First-principles data

[r2SCAN] bixbyite-type thulium sesquisulfide (remark: without LO-TO splitting): highest zone-center phonon = 339 cm⁻¹
[r2SCAN+U] hexagonal perovskite Ba3NiIr2O9 (remark: without LO-TO splitting): highest zone-center phonon = 738 cm⁻¹
[r2SCAN+rVV10] monoclinic NaC6O2Br4 (space group P2_1/c, monoclinic) (remark: without LO-TO splitting): highest zone-center phonon = 1583 cm⁻¹
[r2SCAN] tetragonal SrB2C2 (space group I4/mcm, tetragonal) (remark: without LO-TO splitting): highest zone-center phonon = 1248 cm⁻¹
[r2SCAN] cubic Cr4SiSe8 (space group F-43m, cubic) (remark: without LO-TO splitting): highest zone-center phonon = 362 cm⁻¹
[r2SCAN+U] cubic Y3Fe2Al3O12 (yttrium iron aluminum oxide) (space group Ia-3d, cubic) (remark: without LO-TO splitting): highest zone-center phonon = 836 cm⁻¹
[r2SCAN] orthorhombic lithium phosphate monobasic (LiH2PO4) (space group Pna2_1, orthorhombic) (remark: without LO-TO splitting): highest zone-center phonon = 3252 cm⁻¹
[r2SCAN] orthorhombic Y2TiO5 (space group Pnma, orthorhombic) (remark: without LO-TO splitting): highest zone-center phonon = 861 cm⁻¹